Calculated properties

Crystal	Symmetry	Case	Functional	Remark	Surface energy [J/m²]
In₄Ag₂RhBa(112̄0)	R3̄m, No. 166	9.2 Å slab	HSE06 hybrid DFT	doubtful: it includes the strain energy of another functional's geometry	0.64